Task: estimate the LDA result for a neutral La vacancy in CsLaTe2 in R-3m (28-atom cell, from the pure elements) (remark: doubtful: it includes the strain energy of another functional's geometry).
Answer: defect formation energy 7.66 eV